Formula  Symmetry  Case  measured  Theory  Remark  Result
Ca3AsCl3  Pm-3m  Se substituting for Cl, 1 in 12  -  MACE-MPA-0 (machine-learned potential)  -  substitution energy 1.23 eV
tetragonal Fe3Ni2  P4/mmm  -  -  DFT-PBEsol  -  lattice constant a 2.441 Å; lattice constant c 18.11 Å
TiVSi4  F222  (110) surface, 4.1 Å film  -  DFT-PBE  -  work function 3.97 eV
orthorhombic SnSiO4  C2221  -  -  DFT-PBEsol  -  static permittivity 5.5
Fe2SSe  P4mm  sheet, 2 layers  -  DFT (LDA)  doubtful  work function 5.06 eV
theta-Al2Cu  I4/mcm  neutral Cu vacancy (VCu), 24-atom supercell, Al-rich conditions  -  DFT-PBEsol  -  defect formation energy 0.62 eV
orthorhombic barium diiodide  -  -  formation enthalpy = -144 kcal/mol (PbCl2 type, 298 K)  PBE+D3  doubtful: it includes the strain energy of another functional's geometry  energy of formation -2.14 eV per atom
cubic CeHf3O8  Pm-3m  -  -  HSE03  doubtful: it includes the strain energy of another functional's geometry  energy of mixing from CeO2 and HfO2 in the Fm-3m structure 47.06 meV/atom
Sb2SeS2  -  sheet  -  HSE06@PBE  doubtful  ionization potential 5.59 eV
rhombohedral CoIrNi2Si8  R-3m  -  -  MACE-MPA-0 (machine-learned potential)  -  bulk modulus 176 GPa
AlGa5Se3S3  -  neutral Se-on-Ga antisite (SeGa) (next to 1 Al, 2 S and 1 Se) in a sheet, 36-atom supercell  -  DFT (LDA)  doubtful  ionization potential 5.63 eV
tetragonal LaCu2Ge2  I4/mmm  neutral Ge vacancy (VGe), 25 atoms per supercell, pure elements as reference  -  DFT (LDA)  doubtful: it includes the strain energy of another functional's geometry  defect formation energy 2.54 eV